Computed values

1. Cl-terminated Si(001)-(2×1) under −1.5% biaxial strain, reaction SiCl2(g) + Cl* → SiCl3* (insertion in a surface bond) at a surface Si atom, surface cell area 2.29 nm²: ωB97M-V//r²SCAN+rVV10 (remark: not checked against measurements) surface reaction barrier from the adsorbed reactant, E_act 0.58 eV, ΔE‡ measured from the infinitely separated reactants 0.26 eV, reverse activation energy 1.65 eV, maximum uphill energy along the reaction pathway, from any state to any later one 0.58 eV
2. low-cristobalite SiO2(101) with 4.9 single silanol groups per square nanometre, reaction O-H* + SiH(NMe2)3 → O-Si(NMe2)3* + H2 (first ligand exchange), surface cell area 1.63 nm²: rev-vdW-DF2//r²SCAN+rVV10 (remark: r2SCAN+rVV10 missed its lab check on barriers) surface reaction barrier from the adsorbed reactant, E_act 1.74 eV, ΔE‡ measured from the infinitely separated reactants 0.85 eV, reverse barrier from the adsorbed products 2.67 eV, maximum uphill energy along the full pathway through desorption, from any state to any later one 1.74 eV